DFT results

oxygen vacancy point defect in non-crystalline InGaZnO4 (model 8 (168 atoms/cell)) was studied in DD-PBE0 (remark: a learned potential made the glass; not checked against measurements; corrected for the glass's own relaxation; a lower path may be missing), where its long-range migration barrier from the deepest site (charge +2) equals 1.58 eV.